1. 4H-SiC [P63mc], initial space group P63mc, form 1: PBE (remark: doubtful: it includes the strain energy of another functional's geometry) energy relative to the R3m structure -0.21 meV/atom